Simulation summary

Compound  Case  Functional  Remark  Result
(2×1)-reconstructed Si(100) carrying one H on every dimer atom  etch step (*Si)2(*SiH)SiH + Cl2(g) → (*Si)(*SiH)SiHCl + *SiCl (Cl2 breaking the Si-Si back bond), lateral cell area of 1.18 nm²  HSE06-D3(BJ)//r2SCAN+rVV10  not checked against measurements  adsorption energy before reaction (negative if bound) -0.29 eV
α-cristobalite SiO2(101) with a single-silanol density of 4.9 nm⁻²  reaction O-H* + AlMe2(OiPr) → O-AlMe2* + iPrOH (first ligand exchange), periodic cell with a 1.63 nm² cross section  HSE06-D3(BJ)//r2SCAN+rVV10 with a ωB97M-V cluster correction  not checked against measurements  adsorption energy before reaction (negative if bound) -1.62 eV; reaction energy (from the separated reactants to the separated products) -0.87 eV; reaction energy (from the separated reactants to the adsorbed products, before desorption) -2.20 eV; desorption energy of the gaseous product 1.33 eV
(2×1) Si0.5Ge0.5(100) with one hydrogen atom chemisorbed on each atom of the surface dimers  etch step (*GeH)(*Si)2Si(OH) + H2O(g) → (*Si)2Si(OH)2 + *GeH2 (H2O breaking the Si-Ge dimer bond), Si site with initial bond lengths Si–O 1.66 Å, Si–Si 2.35 and 2.36 Å, Si–Ge 2.47 Å, cleavage of the 2.47 Å bond, 1.22 nm² surface cell  HSE06-D3(BJ)//r2SCAN+rVV10  not checked against measurements; one random arrangement of the alloy  adsorption energy before reaction (negative if bound) -0.42 eV; reaction energy (from the separated reactants to the product) -0.89 eV
Ge(111):Cl  reaction SiH4(g) + Cl* → H* + SiH3Cl(g) (exchange with a surface group; the two bonds swap partners) at a surface Ge atom, 1.25 nm² slab cell  r2SCAN+rVV10  not checked against measurements  adsorption energy before reaction (negative if bound) -0.13 eV; reaction energy (from the separated reactants to the separated products) -0.26 eV; reaction energy (from the separated reactants to the adsorbed products, before desorption) -0.47 eV; desorption energy of the gaseous product 0.22 eV